compound, system, functional, remark, pre-reaction complex (PRC) formation energy from the free gas molecule and the empty glass host [eV]
organosilicate glass (SiCOH) with one methyl group to three Si (modelled as Si30C10O55H30), "reaction Si-O + NH3 → Si-NH2 + H-O of one molecule with one Si-O bond, at one 1.62 Å bond picked for a low transition state, with the attacked Si bonded to 4 O, and the leaving O to 2 Si at an angle of 122° to the bond", r2SCAN+rVV10, not checked against measurements; the glass is a bond-switching model; the starting state may be no true minimum, -0.40
Si3N4 in the amorphous state, "reaction Si-N + H2S → Si-SH + H-N of one molecule with one Si-N bond, one bond chosen for a low-lying TS, d(Si–N) = 1.82 Å, ∠Si–N–Si = 90° and 134° from this bond, 4 N on the attacked Si, 3 Si on the leaving N", rev-vdW-DF2 on r2SCAN+rVV10 geometries, not checked against measurements; a learned potential made the glass; other bonds change too; the molecule is no longer intact at the start, 2.89
amorphous Si2N2O, "reaction Si-O + NH3 → Si-NH2 + H-O of one molecule with one Si-O bond, at one 1.67 Å bond picked for a low product, with the attacked Si bonded to 2 O and 2 N, and the leaving O to 2 Si at an angle of 89° to the bond", r2SCAN+rVV10, not checked against measurements; a learned potential made the glass, 0.50
"amorphous Si44O66 (SiOₓ, x = 1.5)", "reaction Si-Si + H2O → Si-OH + H-Si of one molecule with one Si-Si bond, attack on Si bonded to 3 O and 1 Si at one representative 2.33 Å bond, displacing Si bonded to 1 O and 3 Si at 104°, 108° and 114° to the breaking bond", rev-vdW-DF2 on r2SCAN+rVV10 geometries, not checked against measurements; the glass is a bond-switching model, -0.33
amorphous SiBCN with 8% H (modelled as Si28B24N54C8H10), "reaction Si-N + HF → Si-F + H-N of one molecule with one Si-N bond, at one 1.74 Å bond picked as typical, with the attacked Si bonded to 4 N, and the leaving N to 1 B and 2 Si at angles of 116° and 121° to the bond", rev-vdW-DF2 on r2SCAN+rVV10 geometries, not checked against measurements; the glass is a bond-switching model; other bonds change too; this glass's gap and easiest reactions may be those of defects, 0.16
BPSG oxide with atomic ratios B/Si = 3/14 and P/Si = 2/14 (simulation cell Si28B6P4O75), "reaction Si-O + H2 → Si-H + H-O of one molecule with one Si-O bond, at a typical Si–O–Si linkage of 137°, breaking bond 1.61 Å, target Si bonded to 4 O, leaving O to 2 Si", rev-vdW-DF2 on r2SCAN+rVV10 geometries, not checked against measurements; the glass is a bond-switching model, 0.04
fluorinated silicate glass (SiOF) containing 7 at.% F (Si36F8O68 cell), "reaction Si-F + HF → Si-F + HF of one molecule with one Si-F bond, single representative bond, r = 1.58 Å, attacked Si: r(Si-F) = 1.58 Å, r(Si-O) = 1.60/1.60/1.61 Å, leaving F: bound to 1 Si", r2SCAN on r2SCAN+rVV10 geometries, not checked against measurements; the glass is a bond-switching model, -0.28
Si4O5N2 in the amorphous state, "reaction Si-O + HF → Si-F + H-O of one molecule with one Si-O bond, r(Si–O) = 1.65 Å, θ(Si–O–Si) = 91°, one bond selected for low E_product, attacked Si CN = 2 (O) + 2 (N), leaving O CN = 2 (Si)", PBE0-D3(BJ) on r2SCAN+rVV10 geometries, not checked against measurements; a learned potential made the glass, -0.02
CaMgSi2O6 in the amorphous state, "reaction Si-O + H2O → Si-OH + H-O of one molecule with one Si-O bond, one scissile bond of 1.7 Å selected for a low-lying transition state, with 5 O around the target Si and 2 Si around the leaving O, whose other bond is at 126° to it", r2SCAN on r2SCAN+rVV10 geometries, not checked against measurements; a learned potential made the glass; other bonds change too; the search is unsure in glasses with a metal, -0.42
"amorphous Si36N22C28H54 (SiCN:H, [H] = 39 at.%)", "reaction Si-C + H2S → Si-SH + H-C of one molecule with one Si-C bond, for one representative 1.84 Å Si–C bond, attacked Si coordinated by 2 N and 2 C, leaving C by 2 H and 2 Si, at 106°, 113° and 114° to the breaking bond", r2SCAN+rVV10, not checked against measurements; the glass is a bond-switching model, 0.71
silicon-rich hydrogenated amorphous silicon nitride (SiN:H) with 13% H (modelled as Si52N56H16), "reaction Si-H + HF → Si-F + H2 of one molecule with one Si-H bond, at one 1.48 Å bond picked as typical, with the attacked Si bonded to 1 H, 2 N and 1 Si, and the leaving H to 1 Si", PBE0-D3(BJ) on r2SCAN+rVV10 geometries, not checked against measurements; the glass is a bond-switching model, -0.69
MgSiO3 in the amorphous state, "reaction Si-O + NH3 → Si-NH2 + H-O of one molecule with one Si-O bond, for cleavage of an individual 1.65 Å Si–O bond chosen for a low-lying transition state, target Si bearing 4 O, departing O shared by 1 Si and 2 Mg at 93° and 113° to that bond", rev-vdW-DF2 on r2SCAN+rVV10 geometries, not checked against measurements; a learned potential made the glass; other bonds change too; the search is unsure in glasses with a metal, -0.73
amorphous hydrogenated silicon with 10 at.% hydrogen content (simulated as H12Si108), "reaction Si-H + HF → Si-F + H2 of one molecule with one Si-H bond, at one representative 1.5 Å bond, attacked Si with bond lengths Si–H 1.50 Å and Si–Si 2.35, 2.36 and 2.36 Å, leaving H bonded to 1 Si", rev-vdW-DF2 on r2SCAN+rVV10 geometries, not checked against measurements; a learned potential made the glass; some cells of the glass have a lower form, -0.18
low-k organosilicate glass (SiCOH) with a 1:1 CH3:Si ratio (Si22C22O33H66 supercell), "reaction Si-CH3 + HCl → Si-Cl + CH4 of one molecule with one Si-CH3 bond, attack on Si bonded to 2 O and 2 C, cleaving one 1.85 Å bond to C that carries 3 H and 1 Si, at 110°, 111° and 112° to that bond, site chosen for low product energy", r2SCAN+rVV10, not checked against measurements; the glass is a bond-switching model, 0.01
"SiCO glass without hydrogen (carbon content 9 at.%, represented by Si42C10O64)", "reaction Si-O + H2 → Si-H + H-O of one molecule with one Si-O bond, one scissile bond of 1.67 Å selected for a low-lying transition state, with 4 O around the target Si and 2 Si around the leaving O, whose other bond is at 158° to it", rev-vdW-DF2 on r2SCAN+rVV10 geometries, not checked against measurements; the glass is a bond-switching model, -0.12
P-doped amorphous SiO2 (PSG) with eight Si atoms for every P atom (simulation cell Si32P4O74), "reaction P=O + NH3 → P(NH2)-OH of one molecule with one P=O bond, reaction at one representative 1.46 Å bond, the attacked phosphorus lying 1.46, 1.55, 1.57 and 1.57 Å from its four bonded O atoms, the double-bonded oxygen joined to 1 P", PBE0-D3(BJ) on r2SCAN+rVV10 geometries, not checked against measurements; the glass is a bond-switching model; other bonds change too, -0.59
amorphous SiC:H with a hydrogen content of 42 at.% (simulation cell Si40C44H60), "reaction Si-H + H2 → Si-H + H2 of one molecule with one Si-H bond, single representative bond, r = 1.48 Å, attacked Si: r(Si-H) = 1.48 Å, r(Si-C) = 1.85/1.87/1.89 Å, leaving H: bound to 1 Si", r2SCAN+rVV10, not checked against measurements; the glass is a bond-switching model, -0.11
SiO2 in the amorphous state, "reaction Si-O + H2O → Si-OH + H-O of one molecule with one Si-O bond, at a typical Si–O–Si linkage of 142°, breaking bond 1.63 Å, target Si bonded to 4 O, leaving O to 2 Si", r2SCAN on r2SCAN+rVV10 geometries, not checked against measurements; a learned potential made the glass, -0.28
Zr2Al2O7 in the amorphous state, "reaction Al-O + NH3 → Al-NH2 + H-O of one molecule with one Al-O bond, for cleavage of an individual 1.83 Å Al–O bond chosen for a low-lying transition state, target Al bearing 5 O, departing O shared by 2 Al and 1 Zr at 111° and 127° to that bond", PBE0-D3(BJ) on r2SCAN+rVV10 geometries, not checked against measurements; a learned potential made the glass; the search is unsure in glasses with a metal, -0.43
HfO2 in the amorphous state, "reaction Hf-O + H2O → Hf-OH + H-O of one molecule with one Hf-O bond, one typical site with d(Hf–O) = 2.2 Å, CN(attacked Hf) = 6 O, CN(leaving O) = 4 Hf, ∠Hf–O–Hf = 99°, 102° and 105° to this bond", rev-vdW-DF2 on r2SCAN+rVV10 geometries, not checked against measurements; a learned potential made the glass; other bonds change too; the search is unsure in glasses with a metal, -1.09
a-SiO2 with OH:Si = 1:6 (Si36O75H6 cell), "reaction Si-O + HF → Si-F + H-O of one molecule with one Si-O bond, at a typical Si–O–Si linkage of 156°, breaking bond 1.61 Å, target Si bonded to 4 O, leaving O to 2 Si", PBE0-D3(BJ) on r2SCAN+rVV10 geometries, not checked against measurements; the glass is a bond-switching model, -0.06
amorphous Hf2Si2O5N2, "reaction Si-O + H2O → Si-OH + H-O of one molecule with one Si-O bond, at one 1.7 Å bond picked as typical, with the attacked Si bonded to 3 O and 1 N, and the leaving O to 2 Si and 1 Hf at angles of 121° and 127° to the bond", r2SCAN+rVV10, not checked against measurements; a learned potential made the glass; other bonds change too; the search is unsure in glasses with a metal, 0.04
GeO2 in the amorphous state, "reaction Ge-O + H2 → Ge-H + H-O of one molecule with one Ge-O bond, one scissile bond of 1.77 Å selected for a low-lying transition state, with 4 O around the target Ge and 2 Ge around the leaving O, whose other bond is at 116° to it", r2SCAN+rVV10, not checked against measurements; a learned potential made the glass, -0.10
TiO2 in the amorphous state, "reaction Ti-O + NH3 → Ti-NH2 + H-O of one molecule with one Ti-O bond, one bond chosen for a low-lying TS, d(Ti–O) = 1.92 Å, ∠Ti–O–Ti = 105° and 114° from this bond, 5 O on the attacked Ti, 3 Ti on the leaving O", rev-vdW-DF2 on r2SCAN+rVV10 geometries, not checked against measurements; a learned potential made the glass; other bonds change too; the search is unsure in glasses with a metal, -0.42
borosilicate glass with a 4:15 molar ratio of boron to silicon (model composition Si30B8O72), "reaction B-O + H2O → B-OH + H-O of one molecule with one B-O bond, attack on B with 3 O ligands, at one bond of length 1.37 Å selected for a low TS, leaving O attached to 1 B and 1 Si at 124° relative to the bond", rev-vdW-DF2 on r2SCAN+rVV10 geometries, not checked against measurements; the glass is a bond-switching model, -0.48
amorphous Si44N62H26 (a model of SiN:H at 20 at.% H concentration), "reaction Si-N + HF → Si-F + H-N of one molecule with one Si-N bond, attack at the Si of one SiN4 unit, 1.8 Å bond taken as typical, leaving N shared by 3 Si at 113° and 140° to this bond", r2SCAN on r2SCAN+rVV10 geometries, not checked against measurements; the glass is a bond-switching model, -0.09
amorphous HfSiO4, "reaction Hf-O + H2 → Hf-H + H-O of one molecule with one Hf-O bond, at one 2.07 Å bond picked as typical, with the attacked Hf bonded to 6 O, and the leaving O to 1 Si and 2 Hf at angles of 100° and 141° to the bond", PBE0-D3(BJ) on r2SCAN+rVV10 geometries, not checked against measurements; a learned potential made the glass; the search is unsure in glasses with a metal, 0.14
amorphous GeS2, "reaction Ge-S + HF → Ge-F + H-S of one molecule with one Ge-S bond, at one 2.35 Å bond picked for a low transition state, with the attacked Ge bonded to 2 S, and the leaving S to 2 Ge at an angle of 83° to the bond", r2SCAN+rVV10, not checked against measurements; a learned potential made the glass, -0.31
AlN in the amorphous state, "reaction Al-N + H2 → Al-H + H-N of one molecule with one Al-N bond, one typical site with d(Al–N) = 1.9 Å, CN(attacked Al) = 4 N, CN(leaving N) = 4 Al, ∠Al–N–Al = 112°, 116° and 121° to this bond", r2SCAN+rVV10, not checked against measurements; a learned potential made the glass; the search is unsure in glasses with a metal, 1.18
hydrogenated amorphous silicon carbonitride (SiCN:H) with 21% H (modelled as Si46N32C26H28), "reaction Si-H + H2O → Si-OH + H2 of one molecule with one Si-H bond, at one 1.49 Å bond picked for a low transition state and for a low product, with the attacked Si bonded to 1 H and 3 N, and the leaving H to 1 Si", PBE0-D3(BJ) on r2SCAN+rVV10 geometries, not checked against measurements; the glass is a bond-switching model; this glass's gap and easiest reactions may be those of defects, -0.65
Si27C18O45H54 model of porous organosilicate glass (SiCOH) with two methyls for every three silicon atoms, "reaction Si-O + H2O → Si-OH + H-O of one molecule with one Si-O bond, one scissile bond of 1.61 Å selected for a low-lying transition state, with 4 O around the target Si and 2 Si around the leaving O, whose other bond is at 133° to it", rev-vdW-DF2 on r2SCAN+rVV10 geometries, not checked against measurements; the glass is a bond-switching model, -0.38
Al2SiO5 in the amorphous state, "reaction Si-O + NH3 → Si-NH2 + H-O of one molecule with one Si-O bond, at a representative 1.57 Å Si–O bond, attacked Si coordinated by 4 O, leaving O by 1 Si and 1 Al, Si–O–Al angle 162°", r2SCAN+rVV10, not checked against measurements; a learned potential made the glass; other bonds change too; the search is unsure in glasses with a metal, -1.79